Calculated properties

InAlB2Sb4 (Pmm2) / r²SCAN / formation energy from the elements: 0.27 eV/atom
MgCoNi2C (P4/mmm, No. 123) / PBEsol / formation energy from the elements: -0.16 eV/atom